Compound, Case, Method, Remark, Isotropic Si-29 hyperfine coupling of the atom with the most spin (charge state +1) [MHz]
O vacancy close to the interface between SiO2 and 4H-SiC(11-20), "at a depth of 0.6 Å in amorphous SiO2 from interface 1, 2-fold coordinated by Si", hybrid DFT (HSE06), one site in one model; this method missed its lab check, -163.7